Calculated properties

formula; space group; system; functional; remark; result
Zn2Sr2O2TeSe; #156; holes in the valence band; r2SCAN with spin–orbit coupling; -; "S at carrier concentration 1e+18 cm⁻³ and T = 600 K 486 uV/K; S at carrier concentration 1e+19 cm⁻³ and T = 600 K 288 uV/K; S at carrier concentration 1e+20 cm⁻³ and T = 600 K 100 uV/K"
HoScO3; Pnma; holes; HSE06; -; "S at carrier concentration 1e+18 cm⁻³ and T = 600 K 701 uV/K; S at carrier concentration 1e+19 cm⁻³ and T = 600 K 503 uV/K; S at carrier concentration 1e+20 cm⁻³ and T = 600 K 310 uV/K; S at carrier concentration 1e+21 cm⁻³ and T = 600 K 151 uV/K"
C10H6CaN4O4; #141; electrons in the conduction band; HSE06 with spin–orbit coupling; -; "S at carrier concentration 1e+18 cm⁻³ and T = 600 K -750 uV/K; S at carrier concentration 1e+19 cm⁻³ and T = 600 K -552 uV/K; S at carrier concentration 1e+20 cm⁻³ and T = 600 K -353 uV/K; S at carrier concentration 1e+21 cm⁻³ and T = 600 K -152 uV/K"
Ca(N3)2 (calcium azide); #70; holes in the valence band; HSE06 with spin–orbit coupling; -; "S at carrier concentration 1e+18 cm⁻³ and T = 600 K 853 uV/K; S at carrier concentration 1e+19 cm⁻³ and T = 600 K 655 uV/K; S at carrier concentration 1e+20 cm⁻³ and T = 600 K 456 uV/K; S at carrier concentration 1e+21 cm⁻³ and T = 600 K 256 uV/K"
BaSi4O9; P321; electrons; HSE06 with spin–orbit coupling; -; "S at carrier concentration 1e+18 cm⁻³ and T = 600 K -537 uV/K; S at carrier concentration 1e+19 cm⁻³ and T = 600 K -341 uV/K; S at carrier concentration 1e+20 cm⁻³ and T = 600 K -163 uV/K; S at carrier concentration 1e+21 cm⁻³ and T = 600 K -67 uV/K"
AlBiSr2S5; #36; electrons in the conduction band; HSE06 with spin–orbit coupling; -; "S at carrier concentration 1e+18 cm⁻³ and T = 600 K -634 uV/K; S at carrier concentration 1e+19 cm⁻³ and T = 600 K -436 uV/K; S at carrier concentration 1e+20 cm⁻³ and T = 600 K -240 uV/K; S at carrier concentration 1e+21 cm⁻³ and T = 600 K -60 uV/K"
BiLaO4; #88; holes in the valence band; r2SCAN with spin–orbit coupling; -; "S at carrier concentration 1e+18 cm⁻³ and T = 600 K 826 uV/K; S at carrier concentration 1e+19 cm⁻³ and T = 600 K 628 uV/K; S at carrier concentration 1e+20 cm⁻³ and T = 600 K 430 uV/K; S at carrier concentration 1e+21 cm⁻³ and T = 600 K 231 uV/K"
α'-strontium orthosilicate; #62; electrons in the conduction band; HSE06 with spin–orbit coupling; -; "S at carrier concentration 1e+18 cm⁻³ and T = 600 K -476 uV/K; S at carrier concentration 1e+19 cm⁻³ and T = 600 K -281 uV/K; S at carrier concentration 1e+20 cm⁻³ and T = 600 K -111 uV/K"
Mo3Zn2O8; #186; holes in the valence band; r2SCAN+U with spin–orbit coupling; The holes are so heavy that they may hop rather than move in bands, which the calculation assumes; "S at carrier concentration 1e+18 cm⁻³ and T = 600 K 840 uV/K; S at carrier concentration 1e+19 cm⁻³ and T = 600 K 642 uV/K; S at carrier concentration 1e+20 cm⁻³ and T = 600 K 443 uV/K; S at carrier concentration 1e+21 cm⁻³ and T = 600 K 245 uV/K"
Ba2OI2; Ibam; electrons; r2SCAN with spin–orbit coupling; -; "S at carrier concentration 1e+18 cm⁻³ and T = 600 K -506 uV/K; S at carrier concentration 1e+19 cm⁻³ and T = 600 K -310 uV/K; S at carrier concentration 1e+20 cm⁻³ and T = 600 K -132 uV/K"
orthorhombic sodium tantalate; #62; electrons in the conduction band; HSE06 with spin–orbit coupling; -; "S at carrier concentration 1e+18 cm⁻³ and T = 600 K -640 uV/K; S at carrier concentration 1e+19 cm⁻³ and T = 600 K -444 uV/K; S at carrier concentration 1e+20 cm⁻³ and T = 600 K -262 uV/K; S at carrier concentration 1e+21 cm⁻³ and T = 600 K -112 uV/K"
La2SrF8; #8; electrons in the conduction band; r2SCAN with spin–orbit coupling; The electrons are so heavy that they may hop rather than move in bands, which the calculation assumes; "S at carrier concentration 1e+18 cm⁻³ and T = 600 K -948 uV/K; S at carrier concentration 1e+19 cm⁻³ and T = 600 K -750 uV/K; S at carrier concentration 1e+20 cm⁻³ and T = 600 K -551 uV/K; S at carrier concentration 1e+21 cm⁻³ and T = 600 K -353 uV/K"
LiLa4AuO8; Cmmm; holes; HSE06 with spin–orbit coupling; The holes are so heavy that they may hop rather than move in bands, which the calculation assumes; "S at carrier concentration 1e+18 cm⁻³ and T = 600 K 810 uV/K; S at carrier concentration 1e+19 cm⁻³ and T = 600 K 612 uV/K; S at carrier concentration 1e+20 cm⁻³ and T = 600 K 414 uV/K; S at carrier concentration 1e+21 cm⁻³ and T = 600 K 218 uV/K"
Ta4InBi3O16; #1; electrons in the conduction band; HSE06 with spin–orbit coupling; -; "S at carrier concentration 1e+18 cm⁻³ and T = 600 K -699 uV/K; S at carrier concentration 1e+19 cm⁻³ and T = 600 K -501 uV/K; S at carrier concentration 1e+20 cm⁻³ and T = 600 K -303 uV/K; S at carrier concentration 1e+21 cm⁻³ and T = 600 K -110 uV/K"
ordered Ga0.5Al0.5Sb; #160; holes in the valence band; r2SCAN with spin–orbit coupling; The undoped crystal's own electrons and holes change the coefficient by 10 μV/K or more up to 10¹⁸ per cm³ at 600 K and up to 10¹⁹ at 900 K, and the second set's often at heavier doping and lower temperature too. Those values hang on the gap, and on giving electrons and holes the same relaxation time. r2SCAN usually makes a gap too narrow. HSE06 gives these bands a gap of 0.81 eV; "S at carrier concentration 1e+18 cm⁻³ and T = 600 K 495 uV/K; S at carrier concentration 1e+19 cm⁻³ and T = 600 K 314 uV/K; S at carrier concentration 1e+20 cm⁻³ and T = 600 K 143 uV/K; S at carrier concentration 1e+21 cm⁻³ and T = 600 K 53 uV/K"
Sn4TiO10; #2; holes in the valence band; HSE06 with spin–orbit coupling; -; "S at carrier concentration 1e+18 cm⁻³ and T = 600 K 640 uV/K; S at carrier concentration 1e+19 cm⁻³ and T = 600 K 442 uV/K; S at carrier concentration 1e+20 cm⁻³ and T = 600 K 249 uV/K; S at carrier concentration 1e+21 cm⁻³ and T = 600 K 94 uV/K"